First-principles data

r²SCAN predicts that an isolated Br solute atom in MAX-phase Ti$_2$GaC has a heat of solution of Br on C's site of 1.96 eV, a heat of solution of Br on C's site at saturation of 3.83 eV and a change of volume by one atom of Br on C's site of 12.8 Å³.